Computed values

formula, space group, system, theory, largest Xe–ligand distance in the first coordination shell [Å], out-of-plane strain ε_⊥ for the (100) orientation [%]
XeC2O4F2, C2/m, (100) in-plane biaxial strain of -1.5%, rVV10, 2.057, 1.644